Calculated properties

crystal  system  method  remark  thermodynamic threshold energy at 0 K [eV]
gas-phase dissociative ionization e⁻ + InH(NMe3) → InH + NMe3⁺ + 2 e⁻  -  B2GP-PLYP-D3(BJ)//ωB97X-D3(BJ)  not checked against measurements  8.30
dissociative electron attachment to gas-phase Cr(OH)$_2$ forming OH⁻ and Cr(OH)  -  PBE0-D3(BJ)//ωB97X-D3(BJ)  not checked against measurements  2.40
gas-phase ion-pair formation e⁻ + GaCl2(OMe) → GaCl(OMe)⁺ + Cl⁻ + e⁻  -  B2GP-PLYP-D3(BJ)//ωB97X-D3(BJ)  not checked against measurements  8.39
gas-phase dissociative ionization e⁻ + VO(OiPr) → V(OiPr)⁺ + O + 2 e⁻  -  r2SCAN-D4//ωB97X-D3(BJ)  not checked against measurements  12.80
dissociative electron attachment to gas-phase Al(SiH$_3$)Cl$_2$ yielding Al(SiH$_3$)Cl⁻ + Cl  -  r2SCAN-D4//ωB97X-D3(BJ)  not checked against measurements  3.23
the gas-phase dissociative electron attachment e⁻ + GeCl(OEt) → GeCl⁻ + OEt  -  PBE0-D3(BJ)//ωB97X-D3(BJ)  not checked against measurements; a structure keeps a stray imaginary mode  2.41
C$_2$F$_5$⁻ formation through loss of neutral CF$_3$ in DEA to gaseous C$_3$F$_8$  parent molecule: octafluoropropane  B2GP-PLYP-D3(BJ)//ωB97X-D3(BJ)  not checked against measurements  2.01
gas-phase dissociative electron attachment e⁻ + Ta(NtBu)(NEt2)3 → Ta(NtBu)(NEt2)2 + NEt2⁻  -  r2SCAN-D4//ωB97X-D3(BJ)  not checked against measurements  3.11